Calculated properties

Task: estimate the r2SCAN+rVV10 result for BaBi2S4 [P-6].
Answer: average atomic basin volume of barium from Bader analysis 26.1 Å^3, average atomic basin volume of bismuth from Bader analysis 22.5 Å^3 and average atomic basin volume of sulfur from Bader analysis 29.3 Å^3

Q: What does DFT-HSE06 give for YbCmSe3 [Cmcm, No. 63]?
A: The theoretical min. direct gap is 1.30 eV.

Q: What does r2SCAN+rVV10 give for Cu1 Pa1 Se4 Tl1 [P21/m, No. 11]?
A: The Cu–Se nearest-neighbor distance is 2.36 Å, the Pa–Se nearest-neighbor distance is 2.73 Å and the Tl–Se nearest-neighbor distance is 3.21 Å.

Q: What does DFT-r2SCAN give for Li6 O6 Os1 Rb1 [R-3m, No. 166]?
A: The effective mass of electrons in the (001) plane is 48 m_e and the electron effective mass me* along the c direction is 41 m_e.